Calculated properties

clean Cu(111), surface Cu atom (bonded to 9 Cu, and to N of the adsorbate; 0.1 Å above the adsorbate-free surface's top heavy atom) beside intact adsorbed 1,2,4-triazole, coverage 1.14 × 10¹⁴ cm⁻² by r²SCAN on r²SCAN+rVV10 geometries → initial-state Bader charge of Cu (no core hole) 0.18 e, Bader charge on Cu in the core-hole state, including the charge of the hole 0.68 e